Relaxed structures from a DFT study of the aqueous cleavage of the Ge-Se bond of GeH2(OH)-SeGeH3 (a cluster model of GeSe) by OH⁻; 3 further explicit waters

They can include metastable forms and fragments. Learned potentials proposed many of the starting structures.

The reactants' complex (2 Ge, 13 H, 5 O and 1 Se atoms, charge -1, singlet), relaxed in B3LYP-D4 in a continuum of water:
21
pbc="F F F"
O 0.247 0.674 -1.026
Ge -1.476 0.977 -1.212
Se -2.569 0.965 0.939
Ge -2.083 -1.309 1.492
O 2.348 -1.294 1.417
O 1.148 1.243 1.375
O 0.917 -1.851 -0.935
O 1.949 2.191 -2.342
H 1.977 -0.39 1.53
H -1.761 2.387 -1.773
H -2.135 -0.136 -2.059
H -0.718 -1.398 2.193
H -2.073 -2.136 0.193
H -3.203 -1.777 2.436
H 1.888 -1.61 0.607
H 0.35 1.282 1.925
H 0.788 1.055 0.447
H 0.627 -0.88 -0.995
H 0.107 -2.333 -0.713
H 1.285 1.624 -1.84
H 2.39 2.715 -1.658

The products' complex (2 Ge, 13 H, 5 O and 1 Se atoms, charge -1, singlet), relaxed in B3LYP-D4 in a continuum of water:
21
pbc="F F F"
O 0.975 0.953 1.082
Ge 2.256 0.885 -0.197
Se -1.686 2.7 0.102
Ge -2.915 0.812 0.752
O 1.665 -0.187 -1.526
O 0.053 -1.533 1.745
O -0.68 0.847 -2.612
O 1.128 -2.667 -0.501
H 0.203 1.511 0.802
H 2.436 2.259 -0.844
H 3.458 0.247 0.501
H -4.411 0.941 0.367
H -2.375 -0.476 0.082
H -2.852 0.589 2.284
H 1.922 -3.158 -0.242
H 0.341 -0.606 1.544
H -0.911 -1.517 1.643
H -1.004 1.41 -1.875
H 0.145 0.447 -2.253
H 1.518 -1.114 -1.204
H 0.734 -2.344 0.349
